Calculated properties

According to PBEsol on HSE06 geometries, an Y–vacancy defect pair (Y$_{\mathrm{Zr}}$–V$_{\mathrm{O}}$) in ZrSiO$_4$ (I4$_1$/amd, No. 141) (charge 0, spin 1/2, about Cs symmetry, nucleus: Si with 3 O at 1.61 to 1.62 Å, with the most spin) (remark: this charge is never the stable one) has a net spin on the atom (in its Voronoi cell) of 0.507 electrons. At the DFT-HSE06 level, a defect pair of Al on the Si site and vanadium on the Si site in 4H-SiC (P6$_3$mc, No. 186) (4H polytype, charge -1, spin 1/2, on the hexagonal site of Si and the quasi-cubic site of Si, about Cs symmetry, nucleus: Si with 4 C at 1.84 to 1.90 Å, 3.11 Å from the atom with the most spin, mean of 2 alike) shows a net spin on the atom (in its Voronoi cell) of 0.007 electrons, a net s spin on the atom (in its PAW sphere) of 0.003 electrons, a net p spin on the atom (in its PAW sphere) of 0.004 electrons and a net d spin on the atom (in its PAW sphere) of -0.001 electrons. According to DFT-HSE06, La on Hf's site next to Zr on Hf's site in monoclinic HfO2 (P21/c) (charge +1, spin 1, about C1 symmetry, nucleus: La with 7 O at 2.31 to 2.42 Å, part of the defect, 2.34 Å from the atom with the most spin) has a net spin on the atom (in its Voronoi cell) of 0.038 electrons, a net s spin on the atom (in its PAW sphere) of 0.005 electrons, a net p spin on the atom (in its PAW sphere) of 0.026 electrons, a net d spin on the atom (in its PAW sphere) of 0.003 electrons and a net f spin on the atom (in its PAW sphere) of 0.005 electrons. At the PBEsol on HSE06 geometries level, an Au–Mn defect pair (Au$_{\mathrm{Si}}$–Mn$_{\mathrm{i}}$) in Si (charge -1, spin 5/2, about C3v symmetry, nucleus: Si with 4 Si at 2.36 Å, 4.51 Å from the atom with the most spin, mean of 3 alike) (remark: not a gapped ground state in this method; sensitive to the k-mesh) shows a net spin on the atom (in its Voronoi cell) of 0.010 electrons. At the DFT-HSE06 level, a La–Y defect pair (La$_{\mathrm{Zr}}$–Y$_{\mathrm{Zr}}$) in monoclinic ZrO$_2$ (charge -1, spin 1/2, about C1 symmetry, nucleus: La with 7 O at 2.26 to 2.45 Å, part of the defect, 2.31 Å from the atom with the most spin) (remark: this charge is never the stable one) shows a net spin on the atom (in its Voronoi cell) of 0.031 electrons, a net s spin on the atom (in its PAW sphere) of 0.004 electrons, a net p spin on the atom (in its PAW sphere) of 0.020 electrons, a net d spin on the atom (in its PAW sphere) of 0.006 electrons and a net f spin on the atom (in its PAW sphere) of 0.004 electrons. According to r²SCAN on HSE06 geometries, Ni on the La site (Ni$_{\mathrm{La}}$) in hexagonal La$_2$O$_3$ (P$\bar{3}$m1, No. 164) (charge -1, spin 1, about C3v symmetry, nucleus: La with 7 O at 2.33 to 2.80 Å, 3.32 Å from the atom with the most spin, mean of 3 alike) has a net spin on the atom (in its Voronoi cell) of -0.001 electrons. According to DFT-HSE06, Cr on the Hf site (Cr$_{\mathrm{Hf}}$) in ordered Hf$_{0.5}$Zr$_{0.5}$O$_2$ (Pc, No. 7) (polar orthorhombic phase, Hf and Zr in alternate (001) planes, charge +1, spin 1/2, about C1 symmetry, nucleus: Zr with 7 O at 2.03 to 2.30 Å, 3.33 Å from the atom with the most spin) (remark: may be spin-contaminated) has a net spin on the atom (in its Voronoi cell) of 0.004 electrons, a net s spin on the atom (in its PAW sphere) of 0.002 electrons, a net p spin on the atom (in its PAW sphere) of 0.001 electrons and a net d spin on the atom (in its PAW sphere) of 0.003 electrons. At the r²SCAN on HSE06 geometries level, a Si–vacancy defect pair (Si$_{\mathrm{Hf}}$–V$_{\mathrm{Hf}}$) in zircon-type HfSiO$_4$ (charge -1, spin 1/2, about C1 symmetry, nucleus: Hf with 8 O at 1.98 to 2.36 Å, 2.36 Å from the atom with the most spin) shows a net spin on the atom (in its Voronoi cell) of -0.009 electrons.